Calculated properties

We ran r2SCAN on the BaLaTe₄ (100) surface in C2/m and found that its surface energy σ is 0.29 J/m².
We ran r2SCAN on BaIn₂P₂ in P2₁/m and found that its B0 is 44 GPa.
We ran r2SCAN on CaSnGeO₅ in P1̄ and found that its volume is 12.8 Å³ per atom.
When Ca₂Pt₂Ga in C2/c is calculated with r2SCAN, the ΔHf is -1.05 eV atom⁻¹.
We ran r2SCANh on Sr₁₆Rh₈Ta₇AsO₄₈ in I4/m and found that its ΔHf is -2.69 eV atom⁻¹.
We ran r2SCAN+U on Ba₁₆Co₁₅FeO₄₈ in P1 and found that its volume is 13.3 Å³ per atom.
When CdSn₂As₂ in R3̄m is calculated with r2SCAN+rVV10, the volume is 24.2 Å³ per atom.
When the (10-17) surface of K2BrCl in R-3m is calculated with r2SCAN+rVV10, the surface energy σ is 0.30 J/m².
We ran r2SCAN+rVV10 on spinel ZnIn₂O₄ in Fd3̄m and found that its shear modulus is 64 GPa and its Young's modulus of elasticity is 169 GPa.
We ran r2SCAN on Co₂ZnSi in P4/mmm and found that its net magnetic moment μ is 0.00 μ_B/atom.
When monoclinic AlNbO₄ is calculated with DD-r2SCANH with spin-orbit coupling, the calculated electronic band gap is 6.40 eV.
When the Lu₇Bi₈ScO₃₂ (111) surface in I222 is calculated with r2SCAN, the surface energy σ is 1.01 J/m².
We ran r2SCAN on Sr3Rh2Sn7 in Cmmm and found that its shear modulus is 24 GPa and its Young's modulus of elasticity is 65 GPa.
We ran r2SCAN+rVV10 on Cr₄ZnGaC₂ in P6̄m2 and found that its maximum atomic magnetic moment μ_max is 1.45 μ_B, its μ_0M_s is 0.00 T, its absolute DOS spin polarization at EF is 0.00 % and its min(E_non-FM) − EFM is -77 meV per magnetic atom.
We ran HSE06+D3 on CuInSnS₃ in Cmc2₁ and found that its calculated electronic band gap is 1.43 eV.
When Zr₂CuAs in P2₁/m is calculated with r2SCAN, the volume is 18.0 Å³ per atom.